Simulation summary

Task: estimate the r²SCAN molecular dynamics result for a primary Si recoil in hexagonal SiC (silicon carbide) [P6$_{3}$mc] (4H polytype, on one of the polytype's inequivalent sites, bonded to 4 C, 192-atom cell at 0 K, kicked about 3° off the line of one of its bonds, towards that neighbour, 3° from pointing at a bonded neighbour, 109° from the c axis, on a line that passes 0.1 Å from the C atom 1.9 Å ahead, one trajectory after a recoil of 22.6 eV).
Answer: kinetic energy of the primary knock-on atom at 37.84 fs 0.36 eV, kinetic energy of the primary knock-on atom at 55.08 fs 1.04 eV, kinetic energy of the primary knock-on atom at 83.94 fs 0.35 eV, kinetic energy of the primary knock-on atom at 124.76 fs 0.19 eV, kinetic energy of the primary knock-on atom at 186.19 fs 0.06 eV and kinetic energy of the primary knock-on atom at 276.23 fs 0.07 eV

Q: What does r²SCAN molecular dynamics give for a primary O recoil in Si$_{2}$N$_{2}$O (disilicon dinitride oxide) (sinoite structure, axes c < b < a, bonded to 2 Si, 200-atom cell at 0 K, kicked along [-0.25 0.08 -1], 75° from pointing at a bonded neighbour, on a line that passes 0.5 Å from the Si atom 4.8 Å ahead, one trajectory after a recoil of 10.9 eV)?
A: The kinetic energy of the primary knock-on atom at 2.94 fs is 10.23 eV, the kinetic energy of the primary knock-on atom at 3.92 fs is 9.82 eV, the kinetic energy of the primary knock-on atom at 5.91 fs is 8.87 eV, the kinetic energy of the primary knock-on atom at 9.01 fs is 7.21 eV, the kinetic energy of the primary knock-on atom at 12.38 fs is 5.36 eV and the kinetic energy of the primary knock-on atom at 19.06 fs is 2.56 eV.